First-principles data

At the HSE06 on r2SCAN+rVV10 geometries level, non-polar orthorhombic (Pbcn) Hf0.5Zr0.5O2 with Se on 3.12% of the anion sites (0 GPa, Hf16Zr16O62Se2 quasirandom supercell, single configuration) (remark: not checked against measurements) shows a HOMO energy relative to the polar Pca2_1 phase, anion-aligned of -0.21 eV and a conduction band minimum relative to that of the polar Pca21 phase (aligned at the anions) of 0.20 eV.
According to transition-state theory on HSE06-D3(BJ)//r2SCAN+rVV10 with a CCSD(T) cluster correction, the reaction O-H* + SiMe2Cl2 → O-SiMe2Cl* + HCl (first ligand exchange) on amorphous SiO2 with 4.1 OH per nm² (1.45 nm² cell) (remark: r2SCAN+rVV10 missed its lab check on barriers; one patch of a glass that a learned potential made) has a lg(r/s⁻¹) per vacant site for reaction from the gas phase at 100 °C and 1 Torr of -8.2, a lg(r/s⁻¹) per vacant site for reaction from the gas phase at 200 °C and 1 Torr of -6.4, a lg(r/s⁻¹) per vacant site for reaction from the gas phase at 300 °C and 1 Torr of -5.2, a lg(r/s⁻¹) per vacant site for reaction from the gas phase at 400 °C and 1 Torr of -4.4, a log10 k for the surface reaction of the adsorbed reactant (k in s⁻¹, 100 °C) of -8.1 and a log10 k for the surface reaction of the adsorbed reactant (k in s⁻¹, 200 °C) of -4.0.
At the r2SCAN+rVV10 level, a single Au adatom at a close-packed step of V(110) (remark: this method missed its lab check on metal adatoms) shows an E_ad at the lower side of the step edge (isolated-atom reference, negative = stable) of -4.727 eV.
According to DFT-r2SCAN, sphalerite-type GaN with Sr and Ge occupying 12.5% and 12.5% of the cation sublattice, respectively (0 GPa, Ga36Sr6Ge6N48 quasirandom supercell, single configuration) (remark: not checked against measurements) has a cell length a of 4.618 angstrom.
At the DFT-r2SCAN level, an In atom (bonded to 6 O; 3.64 Å from the defect) at an O vacancy (charge 0; the missing O was bonded to 3 In and 1 Ga; nearest metals Ga at 1.6 Å, In at 2.0 Å, In at 2.6 Å, In at 2.6 Å and In at 3.6 Å) in amorphous oxide with a metal composition of In:Ga:Zn = 3:2:1 (remark: such values missed their lab check, which had only other elements; a learned potential made the glass) shows a ¹¹⁵In NMR quadrupolar coupling parameter C_Q of -179 MHz and an asymmetry η_Q of the quadrupole coupling tensor of 0.53.
According to binary-encounter-Bethe (BEB) theory on G0W0 levels//ωB97X-D3(BJ), gaseous Sn(OMe) (name: methoxotin) (remark: not checked against measurements) has a total ionisation cross section σ_ion for 8 eV electrons of 0.373 Å², a total ionisation cross section σ_ion for 10 eV electrons of 0.929 Å², a total ionisation cross section σ_ion for 12 eV electrons of 1.70 Å², a total ionisation cross section σ_ion for 15 eV electrons of 2.93 Å², a total ionisation cross section σ_ion for 20 eV electrons of 5.04 Å² and a total ionisation cross section σ_ion for 30 eV electrons of 7.66 Å².
At the DFT-HSE06 level, the aluminum-fluorine pair (AlTi–FO) in anatase (titanium(IV) oxide) (charge +1, spin 1/2, about C1 symmetry, nucleus: Ti with 6 O at 1.84 to 2.07 Å, 2.07 Å from the atom with the most spin) (remark: a lower, rearranged state exists) shows a spin-up minus spin-down p occupation in the atom's PAW sphere of -0.003 electrons and a d contribution to the site's PAW-sphere spin magnetisation of -0.023 electrons.
According to harmonic transition-state theory on r2SCAN+rVV10//rev-vdW-DF2, RhCl3* + H* → RhCl2* + HCl* on Al/Rh-terminated RhAl(110) with 11.9 H·nm⁻² preadsorbed (1.01 nm² surface supercell) (remark: the same calculation in rev-vdW-DF2 missed its lab check on clean surfaces' barriers; it may split as it lands; the layer rearranges into a higher form than its reference, and a lower one may exist; may be too fast, as any rise to the separated fragments isn't counted) has a log₁₀(k_1/s⁻¹), forward step, per site with θ = 1 for each adsorbed reactant, T = 200 °C of -6.2, a log₁₀(k_1/s⁻¹), forward step, per site with θ = 1 for each adsorbed reactant, T = 300 °C of -2.8 and a log₁₀(k_1/s⁻¹), forward step, per site with θ = 1 for each adsorbed reactant, T = 400 °C of -0.4.
According to rev-vdW-DF2, N2O* → NO* + N* on ethylbenzene-precovered Mo(110) (1.7 molecules/nm²) (1.75 nm² cell, PhEt: ethylbenzene) (remark: the search may have missed a lower arrangement of the layer) has a d_TS(N–N) of the breaking bond of 1.78 angstrom, an absolute value of the transition-state imaginary frequency, frozen slab of 370 cm^-1, a net adsorbate charge at the transition state from Bader analysis of -1.81 e and a ZPE correction to the forward barrier of -0.04 eV.
According to DFT-r2SCAN, antimony on the aluminum site (SbAl) in IrAl (Pm-3m) has a Bader charge on Sb of 0.93 e, a Sb magnetic moment of 0 μ_B, a relaxation volume of 9.9 Å3, a d_min(Sb-Ir) of 2.63 angstrom and a d_min(Sb-Al) of 3.05 angstrom.
At the LAK on r2SCAN geometries level, an O atom (bonded to 1 In and 1 Ga; to 1 In and 2 Ga without the defect; 3.29 Å from the defect) at an O vacancy holding one H (charge +1; as H on metal; the missing O was bonded to 2 In and 1 Ga; nearest metals Ga at 1.7 Å, In at 2.2 Å, In at 2.3 Å, In at 3.6 Å and In at 3.7 Å) in non-crystalline In-Ga oxide of metal composition In:Ga = 1:1 (remark: such values missed their lab check; a learned potential made the glass) shows a ¹⁷O quadrupole coupling constant (C_Q) of 5.52 MHz.
At the DFT-r2SCAN level, an O atom (bonded to 3 In and 1 Zn; 2.92 Å from the defect) at an O vacancy holding one H (charge +1; as H on metal; the missing O was bonded to 2 In and 2 Zn; nearest metals Zn at 1.9 Å, In at 2.1 Å, Zn at 2.6 Å, In at 3.0 Å and In at 3.6 Å) in non-crystalline In-Zn oxide of metal composition In:Zn = 1:1 (remark: not checked against measurements; a learned potential made the glass; without the cell's charged background, about 0.2 eV higher per unit of positive charge; with the core hole its sign may differ) shows an initial-state O 1s core-level shift (CLS) from the mean O binding energy in the defect-free film of 0.23 eV and an O 1s binding energy shift without final-state effects, relative to the same atom in the absence of the defect of -0.01 eV.
According to PBE0-D3(BJ)/SMD//B3LYP-D4 with 12 explicit outer waters, the electrode reaction [Cu(C10H8N2)(H2O)4]²⁺ + e⁻ = [Cu(C10H8N2)(H2O)2]⁺ + 2 H2O in aqueous solution (ligand, in any protonation state: 2,2′-bipyridine) (remark: the method's mean absolute error on like measurements is 0.19 V) has a standard potential E° vs. SHE of 0.06 V.
At the RPBE//r2SCAN+rVV10 level, the etch step *NH + HI(g) → I (on 1 Ga) + *NH-H (HI splitting its H-I bond) on GaN(10-10) with all outermost Ga and N atoms singly capped by F and H respectively (0.99 nm² supercell) (remark: not checked against measurements) shows a pre-reaction adsorption energy (negative = favorable) of 0.03 eV and an energy change on forming the product from the separated reactants of 1.70 eV.
According to B2GP-PLYP-D3(BJ)//ωB97X-D3(BJ), the gas-phase dissociative electron attachment e⁻ + Fe(acac)3 → Fe(acac)2⁻ + acac (acac: acetylacetonato) (remark: not checked against measurements) has a thermodynamic energy threshold E_thr at 0 K of 2.29 eV.
At the r2SCAN ΔSCF on r2SCAN+rVV10 geometries level, an F atom (in F5W; bonded to W; F-W 1.89 Å) of the adsorbed product of the step WF6 → WF5* + F* on Rh(111) (clean surface) (adsorption density 1.01 nm⁻²) (remark: not checked against measurements; the product may have lower forms; a charge-transfer final state, so the main line may lie higher) shows a F 1s BE shift (after adding the work function of the surface without adsorbates, reference: F attached to W in WF6 vapor) of -5.00 eV and a F 1s BE shift due to final-state effects, referenced to F bound to W in WF6 vapor (WF of the adsorbate-free surface added to the BE) of -2.67 eV.